Ti2NiPdGe2 in Pm / r2SCAN + spin-orbit coupling / spin splitting ΔEVB: 0.00 meV / energy separation of the spin-split conduction bands: 0.00 meV